Calculated properties

compound, space group, case, method, remark, result
CoHf₆Se₂, "P-62m, No. 189", -, HSE06, -, electronic density of states near the Fermi level (within about 0.2 eV) 0.401 states/eV per atom
Cs₃O₄F, "I4/mmm, No. 139", -, PBEsol, -, electronic density of states near the Fermi level (within about 0.2 eV) 1.479 states/eV per atom
NbTiSb, "I4/mmm, No. 139", -, MS0, -, electronic density of states near the Fermi level (within about 0.2 eV) 0.663 states/eV per atom; energy per atom referenced to the I4mm structure -52.74 meV per atom
In₂AuNi₃, "P6/mmm, No. 191", (0001) plane strained biaxially by -0.8%, PBEsol, -, electronic density of states near the Fermi level (within about 0.2 eV) 0.804 states/eV per atom; energy relative to the unstrained structure 1.994 meV per atom; average in-plane stress (σxx + σyy)/2 (tensile > 0) -2.320 GPa
AlPt, "P6₃/mmc, No. 194", -, LDA, -, electronic density of states near the Fermi level (within about 0.2 eV) 0.244 states/eV per atom; Fermi-surface average of vF 9.960 10⁵ m/s
AlNiFe₂C, "P4/mmm, No. 123", -, r2SCAN, -, electronic density of states near the Fermi level (within about 0.2 eV) 0.552 states/eV per atom; near-EF spin polarization -38.79 %; maximum spin magnetic moment on a single atom 2.070 Bohr magnetons
Mo₃Ti₄, "Cm, No. 8", at 10 GPa, LDA, -, electronic density of states near the Fermi level (within about 0.2 eV) 1.143 states/eV per atom
PbRhSc₃Y₃Si, "P-6, No. 174", "ε_biax = -3.6% in the (0001) plane, all other strains zero", r2SCAN, "doubtful: the average over energy may be far from the value at the Fermi level itself, and can even change the other way", electronic density of states near the Fermi level (within about 0.2 eV) 0.939 states/eV per atom